When Sr2MgReO6 [Fm-3m] (at 20 GPa) is calculated with DFT-PBE (remark: doubtful), the largest atomic spin magnetic moment is 0.001 Bohr magnetons. We ran DFT (r2SCAN) on Ni2MnGe [Fm-3m] (keeping the Ni2MnSn lattice) and found that its magnetic moment per atom is 1.2 μB per atom. When TaNbN2 [C2] (biaxial ε∥ = -1%, (010) plane) is calculated with DFT-PBE, the mean density of states in a window of roughly ±0.4 eV centred on EF is 0.126 states/eV per atom, the strain energy is 4.518 meV atom⁻¹ and the average in-plane stress (σxx + σyy)/2 (tensile > 0) is -6.237 GPa. When chalcopyrite copper gallium telluride (+1.6% (001) biaxial strain, out-of-plane dimension fixed) is calculated with PET-OMAD-S (machine-learned potential) (remark: without LO-TO splitting), the maximum zone-center phonon frequency (no LO-TO splitting) is 192 1/cm. When NaYBi6 [P4/mmm] (+1.5% axial strain in the [001] direction) is calculated with DFT-PBEsol, the average transverse strain is -0.638 %. We ran DFT (LDA) on Ti4Ge3C [P-43m] and found that its cell volume per atom is 20 Å3/atom. When Cd3S2Se [I-4m2] is calculated with HSE06@PBE, the computed minimum vertical band gap is 1.771 eV. When Pb2ZrTiO6 (PZT 50/50) [P4/mmm] is calculated with DFT (r2SCAN), the unit-cell parameter a is 4.072 Å, the c-axis length is 8.062 Å, the volumetric mass density is 8.066 g/cc, the mean nearest-neighbour (NN) spacing is 2.149 Å, the d_min(Pb–first shell) is 2.787 Å and the first-shell Pb bond distance (max.) is 2.946 Å. When L12 Pt3Mn (FM spin arrangement) is calculated with DFT (r2SCAN), the E_form is -0.5 eV/atom. We ran DFT-PBEsol on Sn2Si4C5Ge [Pm] (+1% axial strain in the [100] direction) and found that its mean density of states in a window of roughly ±0.4 eV centred on EF is 0.091 states/eV per atom. When WZrTi2Si8 [Amm2] is calculated with DFT (LDA) (remark: doubtful: it includes the strain energy of another functional's geometry), the E_form is -0.5 eV/atom. We ran PET-OMat-S (machine-learned potential) on Li4SiGeO6 [Cm] (-2.4% axial strain in the [001] direction) and found that its strain energy is 2.090 meV atom⁻¹ and its uniaxial normal stress (compression negative) is -2.590 GPa. When Hf3Zr4Sn [Pmm2] (+4.5% axial strain in the [001] direction) is calculated with DFT-PBE, the computed Eg is 0.0 eV. When InCrF4 [P-43m] is calculated with MACE-MPA-0 (machine-learned potential), the lowest Γ-point phonon frequency excluding acoustic modes (imaginary reported as negative) is 73.93 1/cm. When Mg2Zn2S3Se [P3m1] (-0.8% biaxial strain in the (0001) plane) is calculated with DFT-PBEsol, the lowest Γ-point phonon frequency excluding acoustic modes (imaginary reported as negative) is 47.10 1/cm, the orientationally averaged electronic relative permittivity εr,∞ is 5.275 and the zero-frequency electronic refractive index (directional average) is 2.297. When μ-Ta6Co7 (+2.25% shear deformation between [11-20] and [1-100]) is calculated with DFT-PBEsol, the mean density of states in a window of roughly ±0.4 eV centred on EF is 1.117 states/eV per atom, the strain energy is 2.711 meV atom⁻¹ and the shearing stress (τ) is 2.941 GPa.